Compound; Space group; Theory; Result
Be2Hg2MgS5; No. 44; r²SCAN+SOC; E_f -0.84 eV atom⁻¹
Al8Pt3Cu; No. 221; HSE06; atomic volume 16.9 Å3/atom